Calculated properties

Task: estimate the vdW-DF2 result for Ag2SnPbTe4 [Fmm2] (with the lattice vectors of Ag2SnGeTe4).
Answer: electronic density of states near the Fermi level (within about 0.2 eV) 0.197 states/eV per atom